formula; symmetry; functional; direct optical absorption onset E_onset at 1 μm⁻¹ [eV]; calculated offset of the absorption onset above the band gap [eV]; direct optical absorption onset E_onset at 10 μm⁻¹ [eV]; linear absorption coefficient (direct transitions, 589 nm) [per μm]; η_max of an ideal 0.5 μm thick solar cell (direct transitions only) [%]
C15H11FN2O3S; P-1; r²SCAN+rVV10 shifted to the HSE06 gap; 3.50; 0.07; 3.60; 0.00; 1.3
C15H13Br2ClN2O3; P-1; r²SCAN+rVV10 shifted to the HSE06 gap; 3.09; 0.08; 3.25; 0.00; 3.4
C24H16CuF6O4; P-1; r²SCAN+rVV10 shifted to the HSE06 gap; 3.40; 0.39; 3.64; 0.00; 1.7
B2 O6 Pb1 Zn2; Pccn; r²SCAN shifted to the HSE06 gap; 5.64; 0.57; 5.89; 0.00; 0.0